Simulation summary

| crystal | system | functional | remark | result |
|---|---|---|---|---|
| the reaction O3* → O2* + O* on Ir(111) precovered with 1.9 acac per nm² | 1.61 nm² cell, acac: acetylacetonate | harmonic transition-state theory on r2SCAN+rVV10//rev-vdW-DF2 | the same calculation in rev-vdW-DF2 missed its lab check on clean surfaces' barriers; an adsorbed state may be short-lived; it may split as it lands; no saddle was found on the path | log10 of the rate constant of the forward reaction in s⁻¹ at 200 °C 13.0; log10 of the rate constant of the forward reaction in s⁻¹ at 300 °C 13.1; log10 of the rate constant of the forward reaction in s⁻¹ at 400 °C 13.1 |
| reaction Mo(CH2CHCH2)Cp(CO)2* + H* → MoCp(CO)2* + CH3CHCH2* on Mo(110) precovered with 4.6 H per nm² | 1.75 nm² cell | harmonic transition-state theory on RPBE//rev-vdW-DF2 | a bond is so stretched that an adsorbate may be little more than its pieces; an adsorbed state may be short-lived; a lower path, on which other bonds change too, may exist; the barrier may be too low, as DFT didn't follow the whole path; DFT didn't follow the whole path; may be too fast, as any rise to the separated fragments isn't counted | log10 of the forward reaction rate per site in s⁻¹ at unit coverages and 200 °C 1.7; log10 of the forward reaction rate per site in s⁻¹ at unit coverages and 300 °C 3.7; log10 of the forward reaction rate per site in s⁻¹ at unit coverages and 400 °C 5.1 |